| Crystal | Symmetry | Case | experiment | Theory | ΔE_f [eV/atom] |
|---|---|---|---|---|---|
| monoclinic Na3TbHfO5 | P21/c | - | - | r2SCAN meta-GGA | -2.92 |
| trigonal Au2InSn2Si3 | P-3m1 | - | - | r2SCAN meta-GGA | -0.05 |
| monoclinic NiSi2Se5F | C2/m | - | - | r²SCAN+rVV10 | -0.82 |
| orthorhombic HfFeSi3 | Cmmm | - | - | r2SCAN meta-GGA | -0.37 |
| monoclinic GaP3N6 | P21/c | - | - | r²SCAN+rVV10 | -0.45 |
| rhombohedral La2In3N5 | R-3m | - | - | r2SCAN meta-GGA | -0.53 |
| orthorhombic Sr2TiSiO6 | P212121 | - | - | r2SCAN meta-GGA | -3.30 |
| orthorhombic TiMn3RuP4 | Pnma | - | - | r²SCAN+rVV10 | -0.71 |
| orthorhombic Li2FeF4 | Cmmm | - | - | r²SCAN+U | -2.80 |
| monoclinic Mg3IrO5 | C2/m | spin polarization neglected | - | r2SCAN meta-GGA | -2.19 |
| tetragonal Mg3CoFe8O16 | I-42d | - | - | r²SCAN+U | -1.95 |
| monoclinic GaGeF7 | P21/c | spin polarization neglected | - | r²SCAN+U+rVV10 | -2.70 |
| monoclinic CrReO4 | P2/c | - | - | r²SCAN+U | -2.00 |
| SrPtSe2 | C2/m | - | - | r2SCAN meta-GGA | -1.23 |
| tetragonal SrCaCl4F16 | P422 | - | - | r²SCAN+rVV10 | -1.66 |
| rhombohedral BiCuO3 | R3c | - | - | r2SCAN meta-GGA | -0.92 |
| monoclinic GeTeSe4 | P21/c | - | - | r²SCAN+rVV10 | -0.09 |
| orthorhombic zirconium diselenide (ZrSe2) | Pmmn | - | - | r²SCAN+rVV10 | -1.44 |
| tetragonal Mn3Al5 | I4/mmm | - | - | r2SCAN meta-GGA | -0.28 |
| orthorhombic TaMoO | Pmn21 | - | - | r2SCAN meta-GGA | -1.30 |
| cubic Rh2As | Fm-3m | - | - | r2SCAN meta-GGA | -0.53 |
| trigonal tin dioxide (SnO2) | P-31m | - | SnO2 (rutile, P42/mnm): formation enthalpy = -138.8 kcal/mol, or -2.006 eV/atom | r²SCAN+U+rVV10 | -1.88 |
| SrNi6PtAl6O18 | R-3 | - | - | HSE06 hybrid DFT | -2.21 |
| Ag2IrWO6 | Cmcm | - | - | r2SCAN meta-GGA | -1.15 |
| trigonal Li6Ni2CuN3 | P-3m1 | - | - | r2SCAN meta-GGA | -0.38 |
| Co2HfSnO6 | Ibca | - | - | r²SCAN+U+rVV10 | -2.21 |
| orthorhombic Ba3FeWN5 | Pmma | - | - | r2SCAN meta-GGA | -0.79 |
| monoclinic TlSbSe2 | P21/m | - | - | r²SCAN+rVV10 | -0.38 |
| triclinic Ni2ZrO5 | P-1 | - | - | r²SCAN+U | -1.81 |
| hexagonal ZrMnSi | P-62m | - | - | r2SCAN meta-GGA | -0.76 |
| monoclinic Ag2Be2SnS5 | C2 | - | - | r²SCAN+rVV10 | -0.63 |
| BaHgICl | P4/nmm | - | - | r2SCAN meta-GGA | -1.82 |